DFT results

Crystal  Method  Remark  Energy of Ta in the substitutional position above its ground-state configuration there [eV]  Excess energy of the Ta_Ru–V_Ru defect complex over the most favorable Ta state there [eV]  Relative energy of the Ta interstitial or interstitialcy, referenced to the most stable Ta state there [eV]
Ta diffusion along the (11-23)[1-100] symmetric tilt grain boundary in hcp Ru  RPBE  the same calculation in r2SCAN missed its lab check  0.00  1.46  1.55